With r²SCAN, we obtain for orthorhombic titanium tungsten nitride (TiWN2) in #62 a net magnetic moment μ of 0.00 μB/atom.
With r²SCAN, we obtain for a (010)-oriented surface of monoclinic Ba3Si2As4 in #15 (remark: on (010), next to As and Ba) a r2SCAN activation energy for H2 dissociation from the gas phase of 0.325 eV, a r2SCAN activation energy for dissociation of adsorbed H2 of 0.46 eV, a TS energy for H2 bond scission calculated with the r2SCAN meta-GGA of 0.32 eV and an E_ads(dissociated H2, adjacent fragments, r2SCAN) of 0.05 eV.
With the study of adsorption in BEEF-vdW (on RPBE's structures), we obtain for the (101) surface of Zr4AlSi in I422 a BEEF-vdW ensemble standard deviation of the CO adsorption energy of 0.28 eV.
With r²SCAN, we obtain for the (0001) surface of MgPdAl in P63/mmc a surface energy γ of 1.10 J m-2.